{"compound": "ordered Zr₀.₅Ti₀.₅Cu", "space_group": "Cm", "system": "+1% uniaxial strain along [001]", "method": "DFT (LDA)", "N(E) within ~0.4 eV of EF [states/eV per atom]": 1.004, "largest atomic spin magnetic moment [μB]": 0.001}
{"compound": "In₂CdMg₂SiO₈", "space_group": "Cm", "system": "+1.6% biaxial strain in the (001) plane", "method": "PBE0@PBE", "calculated E_gap [eV]": 3.7}